Computed values

Al₇Pd₁₆Ti₃Zr₃ [P4/mmm] by r²SCAN -> density 8.44 g/cm³, energy above competing phases 41 meV/atom, cohesive energy 5.00 eV/atom, states at Fermi level 0.51 per eV per atom
Li₂BeC₆H₃ [P3̄c1] by r²SCAN+rVV10 -> density 1.66 g/cm³, energy above competing phases 156 meV/atom, cohesive energy 5.10 eV/atom, states at Fermi level 0.14 per eV per atom
Mg3Ga2W4O18 [P321], no spin by r²SCAN -> density 6.90 g/cm³, cohesive energy 5.84 eV/atom
Cu₂GeMgTe₄ [I4̄2m] by r²SCAN+rVV10 -> density 5.44 g/cm³, energy above competing phases 31 meV/atom, cohesive energy 3.33 eV/atom
Ba₃Rb₂Sr₈Te₁₂ [R3̄m] by vdW-DF-cx -> density 4.82 g/cm³, energy above competing phases 44 meV/atom
BCo₄Ge [Pnma], spin-unpolarized by r²SCAN -> density 8.94 g/cm³, cohesive energy 4.73 eV/atom, states at Fermi level 1.574 per eV per atom
Hg₇LiMg₇MoS₈Se₈ [Pm] by r²SCAN+rVV10 -> density 5.28 g/cm³, energy above competing phases 165 meV/atom, cohesive energy 3.07 eV/atom
F₁₈Hg₂PdSb₂ [P3̄] by r²SCAN+rVV10 -> density 5.75 g/cm³, energy above competing phases 4 meV/atom, cohesive energy 3.26 eV/atom
Ge₂PdY₅ [Cmcm] by r²SCAN -> density 5.72 g/cm³, energy above competing phases 27 meV/atom, cohesive energy 4.88 eV/atom, states at Fermi level 0.35 per eV per atom
AlCu₃Er₃Si₂ [Cmc2₁] by r²SCAN -> density 7.86 g/cm³, energy above competing phases 39 meV/atom, states at Fermi level 0.27 per eV per atom
As₃Hf₃K₂P₄Pd₉ [P2₁/m] by r²SCAN+rVV10 -> density 8.95 g/cm³, energy above competing phases 33 meV/atom, cohesive energy 4.81 eV/atom, states at Fermi level 0.49 per eV per atom
LiMgO₄V [I4̄] by r²SCAN+U -> density 2.67 g/cm³, energy above competing phases 100 meV/atom
Co₂HfZn [Fm3̄m] by r²SCAN -> density 11.07 g/cm³, energy above competing phases -4 meV/atom, cohesive energy 4.57 eV/atom, states at Fermi level 0.43 per eV per atom
Nb2MnCo5B2 [P4/mbm] by r²SCAN -> density 8.44 g/cm³, energy above competing phases 33 meV/atom, cohesive energy 5.56 eV/atom, states at Fermi level 0.41 per eV per atom
BeN₄Ta₂Zr [P2/m] by r²SCAN -> density 10.29 g/cm³, energy above competing phases 114 meV/atom, cohesive energy 6.92 eV/atom, states at Fermi level 0.07 per eV per atom
Ge (germanium) [P2/m] by r²SCAN+rVV10 -> density 5.30 g/cm³, energy above competing phases 48 meV/atom, cohesive energy 4.01 eV/atom, states at Fermi level 0.05 per eV per atom [experimental value: Ge (Fd-3m): cohesive energy = 3.88 eV per atom (sublimation energy); Ge (α, Fd-3m): density = 5.32 g/cm³]
C₂₀CuHf₈S₁₆Ti₂₄ [P3̄m1] by r²SCAN -> density 6.22 g/cm³, energy above competing phases 70 meV/atom, cohesive energy 6.59 eV/atom, states at Fermi level 0.30 per eV per atom
Ge₁₁Hf₂O₃₀Pb₂ [P3̄1m] by r²SCAN+rVV10 -> density 7.43 g/cm³, energy above competing phases 40 meV/atom, cohesive energy 5.34 eV/atom
AsCuF₆N₂ [P2₁/c] by r²SCAN+rVV10 -> density 3.54 g/cm³, energy above competing phases 31 meV/atom, cohesive energy 3.90 eV/atom
Be₄Ni₅Te [P4/nmm] by r²SCAN -> density 6.67 g/cm³, cohesive energy 4.47 eV/atom, states at Fermi level 0.40 per eV per atom
AlLiMg₂Te₄ [I4̄] by r²SCAN -> density 3.87 g/cm³, energy above competing phases 10 meV/atom, cohesive energy 3.16 eV/atom
Hf5Zr6N15 [C2/m] by r²SCAN -> density 7.81 g/cm³, energy above competing phases 79 meV/atom, cohesive energy 7.04 eV/atom, states at Fermi level 0.28 per eV per atom
Mg₅O₁₅Sb₄ [P1] by r²SCAN -> density 5.40 g/cm³, energy above competing phases 70 meV/atom, cohesive energy 4.70 eV/atom
ordered InTe₀.₂₅Se₀.₇₅ [P3m1] by r²SCAN+rVV10 -> density 5.53 g/cm³, energy above competing phases 19 meV/atom, cohesive energy 3.23 eV/atom
CsHf₄N₉Ta₂ [P1̄] by r²SCAN -> density 8.21 g/cm³, energy above competing phases 39 meV/atom, cohesive energy 6.87 eV/atom
NiSe (nickel selenide) [Cmcm] by LDA -> density 7.45 g/cm³, energy above competing phases 63 meV/atom, states at Fermi level 0.49 per eV per atom [experimental value: NiSe (phase not stated): density = 7.2 g/cm³ (300 K)]
La2RuRhGe2 [P-4m2] by GGA-PBEsol -> density 8.17 g/cm³, states at Fermi level 0.52 per eV per atom
Ga₂MgMn [P4/mmm] by r²SCAN -> density 5.60 g/cm³, energy above competing phases 66 meV/atom, cohesive energy 2.80 eV/atom, states at Fermi level 0.32 per eV per atom
Bi₇Cs₃O₉Te₃ [P6₃] by r²SCAN -> density 6.10 g/cm³, energy above competing phases 25 meV/atom, cohesive energy 3.46 eV/atom
Ge₂Nb₅Sb [I4/mcm] by r²SCAN -> density 8.62 g/cm³, energy above competing phases 29 meV/atom, cohesive energy 5.75 eV/atom, states at Fermi level 0.52 per eV per atom
As₇Ga₅O₂₅ [P3] by r²SCAN -> density 4.35 g/cm³, energy above competing phases 53 meV/atom, cohesive energy 4.36 eV/atom
In₂La [Imma] by r²SCAN -> density 7.17 g/cm³, energy above competing phases -14 meV/atom, cohesive energy 3.58 eV/atom, states at Fermi level 0.43 per eV per atom